Computed values

B2 PdIn, (111) in-plane biaxial strain of +2% by TM => DOS near EF (about ±0.2 eV) 0.338 states/eV per atom, ⟨vF⟩ 10.32 10⁵ m/s, strain energy 9.400 meV per atom, mean in-plane stress σ∥ (positive = tensile) 4.691 GPa
BaNa2Mg [Fm-3m, #225] by DFT-HSE06 => DOS near EF (about ±0.2 eV) 0.801 states/eV per atom, ⟨vF⟩ 4.676 10⁵ m/s, Voigt–Reuss–Hill shear modulus 3.68 GPa, Hill-averaged Young's modulus 10.03 GPa, C11 14.65 GPa, C12 11.18 GPa